Task: estimate the r²SCANh result for Sc2GeSe4 [Fd-3m].
Answer: V/N 25.8 A^3/atom